Simulation summary

[DD-PBE0] single hydrogen atom at an oxygen vacancy site in a-Ga2O3 (remark: a learned potential made the glass; not checked against measurements): site-to-site variation (standard deviation) of the reaction energy per H, vacancy (q = 0) filled from H2 gas to give the filled vacancy (q = +1), Fermi level at CBM = 0.35 eV, site-to-site variation (standard deviation) of the reaction energy per H, vacancy (q = +2) filled from H2 gas to give the filled vacancy (q = +1), Fermi level at CBM = 0.49 eV
[HISS] V_O+2H complex in a-InGaO (In:Ga = 2:1) (remark: a learned potential made the glass; not checked against measurements; only 4 of 8 sites gave a value): site-to-site variation (standard deviation) of the reaction energy per H, vacancy (q = 0) filled from H2 gas to give the filled vacancy (q = 0), Fermi level at CBM = 0.28 eV, site-to-site variation (standard deviation) of the reaction energy per H, vacancy (q = +2) filled from H2 gas to give the filled vacancy (q = 0), Fermi level at CBM = 0.29 eV
[DD-PBE0] substitutional hydrogen on an oxygen site, H_O, in amorphous indium gallium zinc oxide (In:Ga:Zn = 4:2:3) (remark: a learned potential made the glass; not checked against measurements): site-to-site variation (standard deviation) of the reaction energy per H, vacancy (q = 0) filled from H2 gas to give the filled vacancy (q = +1), Fermi level at CBM = 0.32 eV, site-to-site variation (standard deviation) of the reaction energy per H, vacancy (q = +2) filled from H2 gas to give the filled vacancy (q = +1), Fermi level at CBM = 0.32 eV
[HISS] O vacancy occupied by two H in amorphous In-Ga-Zn oxide with In:Ga:Zn = 1:1:4 (remark: a learned potential made the glass; not checked against measurements): site-to-site variation (standard deviation) of the reaction energy per H, vacancy (q = 0) filled from H2 gas to give the filled vacancy (q = 0), Fermi level at CBM = 0.24 eV, site-to-site variation (standard deviation) of the reaction energy per H, vacancy (q = +2) filled from H2 gas to give the filled vacancy (q = 0), Fermi level at CBM = 0.20 eV